{"formula": "reaction MoH2Cp2(g) + 1/3 NH3(g) → Mo(s) + 1/4 CH2CHCCH(g) + 3 CH3CCH(g) + 1/6 N2(g)", "xc": "rev-vdW-DF2", "remark": "this method missed its lab check, putting depositions too far uphill", "electronic energy of reaction [eV]": 4.72, "reaction Gibbs energy at 200 °C with all gaseous species at partial pressures of 1 bar [eV]": 2.54, "reaction Gibbs energy at 300 °C with all gaseous species at partial pressures of 1 bar [eV]": 2.10, "reaction Gibbs energy at 400 °C with all gaseous species at partial pressures of 1 bar [eV]": 1.67}